Computed values

We ran rev-vdW-DF2//r²SCAN+rVV10 on the reaction H(g) + Cl* → HCl(g) (abstraction by a radical) at a surface Si atom on chlorine-covered silicon (001)-2×1 surface with its in-plane lattice parameter changed by +3.0% (2.51 nm² supercell) (remark: not checked against measurements) and found that its E_ads before reaction (negative = bound) is -0.07 eV, its net reaction energy including product desorption, from separated reactants to separated products is -0.50 eV, its reaction energy to the adsorbed product state, referenced to the separated reactants, before desorption is -0.73 eV and its ΔE_des of the gaseous product is 0.23 eV.